First-principles data

Calculations on unsaturated Si bond on an Si atom bonded to one Ge, one O and one Si near the interface of HfO$_{2}$/SiO$_{2}$ on Si$_{0.75}$Ge$_{0.25}$(001) with the in-plane lattice constant of Si (0.6 Å into the Si0.75Ge0.25 from interface 1, the upper (001) face of Si0.75Ge0.25 against SiO2, total charge 0, reaction: Si-H + H2S → Si-SH + H2) with r2SCAN+rVV10 (remark: one path at one site in one model; an end point may not be fully relaxed; the reactants have a lower arrangement; not checked against measurements) yield an energy of the initial state relative to the neutral passivated site alone and H2S in the gas of -1.33 eV. With r²SCAN, we obtain for an unsaturated bond on a Si atom bonded to three O atoms, close to the interface of SiO$_{2}$ on Si$_{0.75}$Ge$_{0.25}$(001) strained to match Si (3.6 Å into the amorphous SiO2 from interface 2, total charge 0, reaction: Si-H + H2S → Si-SH + H2) (remark: one path at one site in one model; not checked against measurements) an energy of the initial state relative to the neutral passivated site alone and H2S in the gas of 0.08 eV and an energy of the transition state relative to the neutral passivated site alone and H2S in the gas of 1.78 eV.